Calculated properties

| crystal | space group | method | result | experiment |
|---|---|---|---|---|
| Eu2VI6 | R-3 | PBE | largest local moment 6.90 Bohr magnetons; net magnetization 0.48 T; ferromagnetic stabilization energy relative to the lowest competing magnetic order 0.0 meV per magnetic atom | - |
| LiAgCoF6 | P4_2nm, #102 | r2SCAN | volume 11.9 Å³ per atom | - |
| Mg4VO5 | I4/m | r2SCAN+U | ΔEf -2.85 eV atom⁻¹ | - |
| ScAl | P4/mmm, #123 | r2SCAN | largest local moment 0.25 Bohr magnetons; net magnetization 0.00 T; spin polarization ratio at the Fermi energy (absolute value) 0.0 %; ferromagnetic stabilization energy relative to the lowest competing magnetic order -6 meV per magnetic atom | - |
| GdHfTeI5 | P1, #1 | r2SCAN | volume 42.8 Å³ per atom | - |
| Hf3Co2CuSn3 | P3m1 | r2SCAN | calculated density 10.42 g/cm³; cohesive energy (E_coh) 5.09 eV atom⁻¹; total density of states (TDOS) at EF 0.667 per eV per atom | - |
| Ba4MnNbO9 | P2 | r2SCAN+U | largest local moment 2.55 Bohr magnetons; net magnetization 0.00 T; ferromagnetic stabilization energy relative to the lowest competing magnetic order -10 meV per magnetic atom | - |
| K2Ba2W3O12 | C2, #5 | r2SCAN | G 12.1 GPa; Young modulus 31 GPa | - |
| LaPtBe | I41md | r2SCAN | ΔEf -0.81 eV atom⁻¹ | - |
| Ca2RhH5 | P4/nmm, #129 | an optimally tuned hybrid with spin-orbit coupling | theoretical VBM–CBM gap 1.59 eV | - |
| CrV2O4 | P4_122, #91 | r2SCAN+U | volume 10.7 Å³ per atom | - |
| ReCo2Pd2 | I4/mmm, #139 | r2SCAN | volume 13.4 Å³ per atom | - |
| In6RuO12 | R-3, #148 | r2SCAN | ΔEf -1.61 eV atom⁻¹ | - |
| GeIrO4 | I4_1md, #109 | r2SCAN | calculated density 9.07 g/cm³; cohesive energy (E_coh) 5.08 eV atom⁻¹ | - |
| Mg2CoNi3 | P6_3/mmc, #194 | PBE | largest local moment 1.29 Bohr magnetons; net magnetization 0.29 T; spin polarization ratio at the Fermi energy (absolute value) 34 %; ferromagnetic stabilization energy relative to the lowest competing magnetic order 20 meV per magnetic atom | - |
| Bi4GeTe7 | P-3m1, #164 | optB86b-vdW | net spin moment 0.00 μ_B/atom | - |
| BeB4 | Pnnm, #58 | PBE | G 141 GPa; Young modulus 345 GPa | - |
| Ca2PdAu | Fm-3m | PBE | calculated density 6.85 g/cm³; energy relative to competing phases 1 meV per atom; cohesive energy (E_coh) 3.38 eV atom⁻¹; total density of states (TDOS) at EF 0.48 per eV per atom | - |
| Li4Pd3O8 | R-3m, #166 | G0W0@r2SCAN (with r2SCAN's spin-orbit coupling added) | theoretical spin-orbit-corrected G0W0 minimum direct gap 1.87 eV; theoretical G₀W₀+SOC gap difference Eg(direct) − Eg(fundamental) 0.00 eV | - |
| TaB4 | P4/mbm, #127 | PBE | volume 9.4 Å³ per atom | - |
| Cr2RuO6 | P4_2/mnm, #136 | PBE | net spin moment 0.22 μ_B/atom | - |
| RbLu3Au2O6 | R-3m | HSE06 | ΔEf -2.44 eV atom⁻¹ | - |
| Rb2NaTiF6 | Immm | r2SCAN+U | calculated density 3.84 g/cm³; energy relative to competing phases -57 meV per atom | - |
| CrF3 | Pm-3m, #221 | r2SCAN+U | calculated density 3.27 g/cm³; energy relative to competing phases 34 meV per atom | CrF3 (rhombohedral, R-3c): density 3.8 g/cm³ |